| Crystal | Symmetry | Case | Method | Remark | Result |
|---|---|---|---|---|---|
| UVC2 | Pnma | +1.5% uniaxial strain along [001] | PBEsol | - | D(E) averaged from about 0.4 eV below to about 0.4 eV above EF 0.935 states/eV per atom; strain energy Es 2.920 meV atom⁻¹; tension-positive uniaxial stress 5.384 GPa |
| W6CoPtNi4 | Amm2 | -4.5% biaxial strain in the (100) plane | HSE06 | - | D(E) averaged from about 0.4 eV below to about 0.4 eV above EF 0.560 states/eV per atom; strain energy Es 119.0 meV atom⁻¹; average of the two in-plane principal stresses (tension taken as positive) -31.90 GPa |
| Ag1 Br12 Sb2 | P-1 | -1.2% biaxial strain parallel to (001) | r²SCAN+D3(BJ) | - | D(E) averaged from about 0.4 eV below to about 0.4 eV above EF 0.446 states/eV per atom; strain energy Es 0.811 meV atom⁻¹; average of the two in-plane principal stresses (tension taken as positive) -0.344 GPa |
| hafnium zirconium phosphide HfZr₃P₄ | P-3m1 | under +3.38% shear between [11-20] and [1-100] | PBEsol | - | D(E) averaged from about 0.4 eV below to about 0.4 eV above EF 0.288 states/eV per atom; strain energy Es 4.033 meV atom⁻¹; shear stress τ 2.130 GPa |
| Ge1 Mn1 O8 Sb2 | Cmmm | - | optB88-vdW | not the ground state | D(E) averaged from about 0.4 eV below to about 0.4 eV above EF 0.164 states/eV per atom; spin polarisation of the electronic states near the Fermi level 76.19 %; largest local spin magnetic moment μ_spin 4.247 μ_B |
| manganese carbide Mn₂₃C₆ | Fm-3m | - | r²SCAN | doubtful | D(E) averaged from about 0.4 eV below to about 0.4 eV above EF 0.699 states/eV per atom; spin polarisation of the electronic states near the Fermi level 6.24 %; largest local spin magnetic moment μ_spin 3.489 μ_B |
| AuNi2Sn3 | P63/mmc | - | HSE06 | - | D(E) averaged from about 0.4 eV below to about 0.4 eV above EF 0.327 states/eV per atom |
| Nb3 S7 Te1 W1 | Pm | - | vdW-DF-C09 | - | D(E) averaged from about 0.4 eV below to about 0.4 eV above EF 0.607 states/eV per atom |
| Cu4 Pb2 S1 Se1 Te4 | Cm | - | LDA | - | D(E) averaged from about 0.4 eV below to about 0.4 eV above EF 0.557 states/eV per atom |
| C6H8N2Te2 | P21/c | at 4.5 GPa | rev-vdW-DF2 | - | D(E) averaged from about 0.4 eV below to about 0.4 eV above EF 0.093 states/eV per atom |
| hcp Fe | P63/mmc | spins up-up-down | PBEsol | - | D(E) averaged from about 0.4 eV below to about 0.4 eV above EF 1.274 states/eV per atom; energy relative to the FM-initialized state 0.000 meV per Fe atom |
| manganese iron cobalt germanide MnFe₅CoGe | P2/m | +2% biaxial strain parallel to (100) | HISS | - | D(E) averaged from about 0.4 eV below to about 0.4 eV above EF 0.265 states/eV per atom; spin polarisation of the electronic states near the Fermi level -32.06 %; largest local spin magnetic moment μ_spin 3.913 μ_B |
| calcium scandium selenide Ca₂Sc₃Se₆ | C2/m | - | r²SCAN+D3(BJ)-ATM | - | D(E) averaged from about 0.4 eV below to about 0.4 eV above EF 0.345 states/eV per atom |
| Br1 Fe1 O2 | C2/m | - | r²SCAN | - | D(E) averaged from about 0.4 eV below to about 0.4 eV above EF 0.598 states/eV per atom; largest local spin magnetic moment μ_spin 4.027 μ_B |
| Sc₃CoRh₂Pt₆ intermetallic | C2/m | -1.2% biaxial strain parallel to (001) | BEEF-vdW | - | D(E) averaged from about 0.4 eV below to about 0.4 eV above EF 0.835 states/eV per atom; spin polarisation of the electronic states near the Fermi level -16.98 %; largest local spin magnetic moment μ_spin 1.620 μ_B |
| C₁₀H₈Br₂F₂Sb₂Ni | P-1 | at the lattice parameters of C₁₀H₈Br₂F₂Sb₂Pt | BEEF-vdW | - | D(E) averaged from about 0.4 eV below to about 0.4 eV above EF 0.147 states/eV per atom; spin polarisation of the electronic states near the Fermi level -13.98 %; largest local spin magnetic moment μ_spin 0.614 μ_B |